The etch reaction MnCl2(s) + H2O(g) → MnCl(OH)(g) + HCl(g) of MnCl₂ (bulk) (R-3m) was studied in HSE06-D3(BJ)//r²SCAN+rVV10 (remark: only r2SCAN+rVV10 has a lab check's verdict), where its net reaction energy per atom removed equals 3.34 eV.
The etch reaction SnF4(s) + PEt3(g) → SnF4(PEt3)(g) of SnF₄ (bulk) (I4/mmm) was studied in r²SCAN+rVV10, where its net reaction energy per atom removed equals 0.41 eV.
Within ωB97M-V//r²SCAN+rVV10, the reaction Zr* + 4 F* + 4 CH3OH(g) → Zr vacancy + Zr(OCH3)4(g) + 4 HF(g) at a top Zr atom (originally bonded to 6 F) on β-ZrF₄ (-111) surface (1.80 nm² slab cell) (remark: r2SCAN+rVV10 missed its lab check on which materials etch) is found to have a net reaction energy per atom removed of 4.58 eV.
The reaction In* + 3 F* + N2H4(g) → In vacancy + InF3(N2H4)(g) at a top In atom (originally bonded to 6 F) on InF₃ (01-12) surface (1.17 nm² slab cell) was studied in RPBE//r²SCAN+rVV10 (remark: not checked against measurements), where its net reaction energy per atom removed equals 2.18 eV.
Within ωB97M-V//r²SCAN+rVV10, the reaction Hf* + 4 F* + H(Me2amd)(g) → Hf vacancy + HfF3(Me2amd)(g) + HF(g) (Me2amd = N,N'-dimethylacetamidinate) at a top Hf atom (originally bonded to 6 F; already out on the surface, 6.3 Å from its lattice site) on fluorinated monoclinic HfO2(-111), with 18.3 F per nm² (in a rebuilt form of the surface, 1.31 nm² cell) (remark: r2SCAN+rVV10 missed its lab check on which materials etch; the surface has many rebuilt forms, and lower ones may exist; the surface is metastable, as it has a lower form) is found to have a net reaction energy per atom removed of 2.74 eV.
The reaction Ga* + 3 F* + 3 Hhfac(g) → Ga vacancy + Ga(hfac)3(g) + 3 HF(g) at a top Ga atom (originally bonded to 6 F) on GaF₃(01-12) surface at a six-coordinate site (2.01 nm² slab cell) was studied in RPBE//r²SCAN+rVV10 (remark: r2SCAN+rVV10 missed its lab check on which materials etch), where its net reaction energy per atom removed equals 1.69 eV.
Within HSE06-D3(BJ)//r²SCAN+rVV10, the etch reaction SnO2(s) + 4 CF3COOH(g) → Sn(CF3COO)4(g) + 2 H2O(g) of SnO₂ (bulk) (P42/mnm) (remark: only r2SCAN+rVV10 has a lab check's verdict) is found to have a net reaction energy per atom removed of 0.94 eV.
The reaction Ni* + 2 Cl* + 2 NMe3(g) → NiCl2(NMe3)2(g) at the added Ni atom (originally bonded to 4 Cl) on NiCl2(10-14) with one added NiCl2 unit (1.44 nm² cell) was studied in RPBE//r²SCAN+rVV10 (remark: not checked against measurements; its electronic state is in doubt), where its net reaction energy per atom removed equals -0.93 eV.
Within RPBE//r²SCAN+rVV10, the reaction Ba* + 2 F* + 2 H2(g) → Ba vacancy + BaH2(g) + 2 HF(g) at a top Ba atom (originally bonded to 7 F) on BaF₂ (111) surface (1.48 nm² slab cell) (remark: r2SCAN+rVV10 missed its lab check on which materials etch) is found to have a net reaction energy per atom removed of 8.95 eV.
Within HSE06-D3(BJ)//r²SCAN+rVV10, the reaction Al* + 3 F* + CF3COOH(g) → Al vacancy + AlF2(CF3COO)(g) + HF(g) at a top Al atom (originally bonded to 3 F and 3 O) on fluorinated (0001)-oriented alpha-phase Al₂O₃, fluorine areal density 10.2×10¹⁴ cm⁻² (reconstructed surface, 1.37 nm² cell) (remark: r2SCAN+rVV10 missed its lab check on which materials etch; the surface has many rebuilt forms, and lower ones may exist) is found to have a net reaction energy per atom removed of 4.33 eV.
The reaction Hf* + 4 F* + Hdmae(g) → Hf vacancy + HfF3(dmae)(g) + HF(g) (dmae = 2-dimethylaminoethoxide) at a top Hf atom (originally bonded to 6 F) on HfF₄ (100) surface (1.52 nm² slab cell) was studied in RPBE//r²SCAN+rVV10 (remark: r2SCAN+rVV10 missed its lab check on which materials etch), where its net reaction energy per atom removed equals 0.94 eV.
Within r²SCAN+rVV10, the etch reaction MgF2(s) + 2 iPrOH(g) → Mg(OiPr)2(g) + 2 HF(g) of bulk MgF2 (P42/mnm) is found to have a net reaction energy per atom removed of 5.70 eV.